Simulation summary

harmonic transition-state theory on RPBE//rev-vdW-DF2 predicts that the reaction W((CH3)3CN)(N(CH3)2)2* → W(N(CH3)2)2* + (CH3)3CN* on W(110) has a log10 k<sub>f</sub>(200 °C) in s⁻¹ of -2.6, a log10 k<sub>f</sub>(300 °C) in s⁻¹ of 0.0, a log10 k<sub>f</sub>(400 °C) in s⁻¹ of 1.7 and a log10 of the reverse rate constant in s⁻¹ at 300 °C, per site at unit coverages of -11.2. harmonic transition-state theory on optB88-vdW//rev-vdW-DF2 gives the reaction CH3C(O)CHC(CH)O* → CH3C(O)CHC(C)O* + H* on Si-terminated CoSi2(111) (remark: the same calculation in rev-vdW-DF2 missed its lab check on barriers; the surface itself rearranges) a log10 k<sub>f</sub>(200 °C) in s⁻¹ of 4.2, a log10 k<sub>f</sub>(300 °C) in s⁻¹ of 5.8, a log10 k<sub>f</sub>(400 °C) in s⁻¹ of 6.9 and a log10 of the reverse rate constant in s⁻¹ at 300 °C, per site at unit coverages of 7.0. harmonic transition-state theory on r2SCAN+rVV10//rev-vdW-DF2 predicts that CH<sub>3</sub>CH<sub>2</sub>CH<sub>2</sub>* → CH<sub>3</sub>CH<sub>2</sub>CH* + H* on the Al-terminated RuAl(100) surface (remark: the same calculation in rev-vdW-DF2 missed its lab check on barriers) has a log10 k<sub>f</sub>(200 °C) in s⁻¹ of -5.6, a log10 k<sub>f</sub>(300 °C) in s⁻¹ of -2.4, a log10 k<sub>f</sub>(400 °C) in s⁻¹ of -0.1 and a log10 of the reverse rate constant in s⁻¹ at 300 °C, per site at unit coverages of 6.1. harmonic transition-state theory on rev-vdW-DF2 gives the elementary step Al(CH<sub>3</sub>)<sub>3</sub>* + CuCl* → Al(CH<sub>3</sub>)<sub>3</sub>Cl* + Cu* on Al-terminated θ-CuAl<sub>2</sub>(001) (remark: this method missed its lab check on barriers) a lg(k<sub>f</sub>/s⁻¹) at 200 °C, site-normalised, unit coverages of 7.8, a lg(k<sub>f</sub>/s⁻¹) at 300 °C, site-normalised, unit coverages of 8.6 and a lg(k<sub>f</sub>/s⁻¹) at 400 °C, site-normalised, unit coverages of 9.1. harmonic transition-state theory on optB88-vdW//rev-vdW-DF2 gives decomposition of adsorbed CH<sub>3</sub>C(CH<sub>2</sub>)(CH<sub>3</sub>)N to adsorbed CH<sub>3</sub>C(CH<sub>3</sub>)N and adsorbed CH<sub>2</sub> on the Mo(111) surface (remark: the same calculation in rev-vdW-DF2 missed its lab check on barriers) a log10 k<sub>f</sub>(200 °C) in s⁻¹ of 5.9, a log10 k<sub>f</sub>(300 °C) in s⁻¹ of 7.2, a log10 k<sub>f</sub>(400 °C) in s⁻¹ of 8.1 and a log10 of the reverse rate constant in s⁻¹ at 300 °C, per site at unit coverages of 4.4. harmonic transition-state theory on RPBE//rev-vdW-DF2 gives *COH → *CO + *H over Ni(111) a log10 k<sub>f</sub>(200 °C) in s⁻¹ of 3.1, a log10 k<sub>f</sub>(300 °C) in s⁻¹ of 4.8, a log10 k<sub>f</sub>(400 °C) in s⁻¹ of 6.0 and a log10 of the reverse rate constant in s⁻¹ at 300 °C, per site at unit coverages of -4.7. harmonic transition-state theory on optB88-vdW//rev-vdW-DF2 gives the reaction cyclo[C(CF3)CHC(CF3)OSiO]* → SiOC(CF3)(CHC(CF3)(O))* on Rh(111) (remark: the same calculation in rev-vdW-DF2 missed its lab check on barriers) a log10 k<sub>f</sub>(200 °C) in s⁻¹ of 9.5, a log10 k<sub>f</sub>(300 °C) in s⁻¹ of 10.0, a log10 k<sub>f</sub>(400 °C) in s⁻¹ of 10.3 and a log10 of the reverse rate constant in s⁻¹ at 300 °C of 11.1. harmonic transition-state theory on RPBE//rev-vdW-DF2 predicts that decomposition of adsorbed CH<sub>2</sub>CC to adsorbed CH<sub>2</sub> and adsorbed C2 on the Cu(111) surface has a log10 k<sub>f</sub>(200 °C) in s⁻¹ of -9.1, a log10 k<sub>f</sub>(300 °C) in s⁻¹ of -5.3, a log10 k<sub>f</sub>(400 °C) in s⁻¹ of -2.6 and a log10 of the reverse rate constant in s⁻¹ at 300 °C, per site at unit coverages of 7.1. harmonic transition-state theory on optB88-vdW//rev-vdW-DF2 gives the reaction Al(N(CH3)2)2(acac)* → Al(N(CH3)2)(acac)* + N(CH3)2* on Al/Rh-terminated RhAl(110) (acac: acetylacetonate) (remark: the same calculation in rev-vdW-DF2 missed its lab check on barriers) a log10 k<sub>f</sub>(200 °C) in s⁻¹ of 12.1, a log10 k<sub>f</sub>(300 °C) in s⁻¹ of 12.5, a log10 k<sub>f</sub>(400 °C) in s⁻¹ of 12.9, a log10 of the reverse rate constant in s⁻¹ at 300 °C, per site at unit coverages of 6.6 and a log₁₀ of the surface reaction probability per collision from the gas phase at 300 °C of 0.0. harmonic transition-state theory on r2SCAN+rVV10//rev-vdW-DF2 gives the reaction H<sub>2</sub>O* + F* → HF* + OH* on the Ir(111) surface (remark: the same calculation in rev-vdW-DF2 missed its lab check on barriers; the saddle is only one stage's, and another may be higher; DFT didn't follow the whole path) a lg(k<sub>f</sub>/s⁻¹) at 200 °C, site-normalised, unit coverages of 9.5, a lg(k<sub>f</sub>/s⁻¹) at 300 °C, site-normalised, unit coverages of 10.2, a lg(k<sub>f</sub>/s⁻¹) at 400 °C, site-normalised, unit coverages of 10.7 and a log10 of the reverse rate constant in s⁻¹ at 300 °C, per site at unit coverages of 12.9. harmonic transition-state theory on r2SCAN+rVV10//rev-vdW-DF2 gives decomposition of adsorbed CHOH to adsorbed CH and adsorbed OH on the Co(0001) surface (remark: the same calculation in rev-vdW-DF2 missed its lab check on barriers) a log10 k<sub>f</sub>(200 °C) in s⁻¹ of 6.6, a log10 k<sub>f</sub>(300 °C) in s⁻¹ of 7.8, a log10 k<sub>f</sub>(400 °C) in s⁻¹ of 8.6 and a log10 of the reverse rate constant in s⁻¹ at 300 °C, per site at unit coverages of -2.1. harmonic transition-state theory on optB88-vdW//rev-vdW-DF2 gives scission of SiH<sub>3</sub>CH<sub>2</sub>CHCH<sub>2</sub>* into SiH<sub>2</sub>CH<sub>2</sub>CHCH<sub>2</sub>* and H* on the (100) face of the δ phase of Ni<sub>2</sub>Si terminated by Ni (axes b < a < c) (remark: the same calculation in rev-vdW-DF2 missed its lab check on barriers; it probably has a faster way to split) a log10 k<sub>f</sub>(200 °C) in s⁻¹ of 13.0, a log10 k<sub>f</sub>(300 °C) in s⁻¹ of 13.0, a log10 k<sub>f</sub>(400 °C) in s⁻¹ of 13.0, a log10 of the reverse rate constant in s⁻¹ at 300 °C, per site at unit coverages of 11.7 and a log₁₀ of the surface reaction probability per collision from the gas phase at 300 °C of 0.0. harmonic transition-state theory on optB88-vdW//rev-vdW-DF2 predicts that RuF5* + AlH3* → AlH3F* + RuF4* on Ru(0001) (remark: the same calculation in rev-vdW-DF2 missed its lab check on barriers) has a lg(k<sub>f</sub>/s⁻¹) at 200 °C, site-normalised, unit coverages of 10.8, a lg(k<sub>f</sub>/s⁻¹) at 300 °C, site-normalised, unit coverages of 11.2, a lg(k<sub>f</sub>/s⁻¹) at 400 °C, site-normalised, unit coverages of 11.4 and a log10 of the reverse rate constant in s⁻¹ at 300 °C, per site at unit coverages of -9.2. harmonic transition-state theory on r2SCAN+rVV10//rev-vdW-DF2 gives the reaction IrCl* + H* → Ir* + HCl* on Al/Ir-terminated IrAl(110) (remark: the same calculation in rev-vdW-DF2 missed its lab check on barriers) a lg(k<sub>f</sub>/s⁻¹) at 200 °C, site-normalised, unit coverages of -10.5, a lg(k<sub>f</sub>/s⁻¹) at 300 °C, site-normalised, unit coverages of -6.3, a lg(k<sub>f</sub>/s⁻¹) at 400 °C, site-normalised, unit coverages of -3.3 and a log10 of the reverse rate constant in s⁻¹ at 300 °C, per site at unit coverages of 12.0. harmonic transition-state theory on r2SCAN+rVV10//rev-vdW-DF2 predicts that the reaction Al(dmap)(CH3)2* → Al(dmap)(CH3)* + CH3* on Al/Ni-terminated NiAl(110) (dmap: 1-dimethylamino-2-propoxide) (remark: the same calculation in rev-vdW-DF2 missed its lab check on barriers) has a log10 k<sub>f</sub>(200 °C) in s⁻¹ of 7.7, a log10 k<sub>f</sub>(300 °C) in s⁻¹ of 8.4, a log10 k<sub>f</sub>(400 °C) in s⁻¹ of 8.9, a log10 of the reverse rate constant in s⁻¹ at 300 °C, per site at unit coverages of 5.9 and a log₁₀ of the surface reaction probability per collision from the gas phase at 300 °C of 0.0. harmonic transition-state theory on optB88-vdW//rev-vdW-DF2 predicts that the elementary step cyclo[C(CH<sub>3</sub>)(SiI<sub>2</sub>)CHCHCHCH]* → cyclo[C(CH<sub>3</sub>)(SiI)CHCHCHCH]* + I* over Si-terminated PtSi(011) (lattice parameters b < a < c) (remark: the same calculation in rev-vdW-DF2 missed its lab check on barriers; the saddle has no imaginary mode on a rigid slab) has a log10 k<sub>f</sub>(200 °C) in s⁻¹ of 7.1, a log10 k<sub>f</sub>(300 °C) in s⁻¹ of 8.1, a log10 k<sub>f</sub>(400 °C) in s⁻¹ of 8.8 and a log10 of the reverse rate constant in s⁻¹ at 300 °C, per site at unit coverages of 7.2.